Simulation summary

compound & method & remark & nearest-neighbour Hf_ads–N_surf distance [Å] & shortest Hf(adsorbate)–Hf(surface) bond length [Å] & nearest-neighbour N_ads–Hf_surf distance [Å] & longest Hf-N bond length in the adsorbate [Å] & internal C-N bond length of the adsorbate [Å] \\
\hline
Hf(N(CH3)2)N adsorbed on Hf/N-terminated HfN(100) & rev-vdW-DF2 & the program warned about an electronic state & 2.13 & 3.00 & 2.01 & 2.21 & 1.47 \\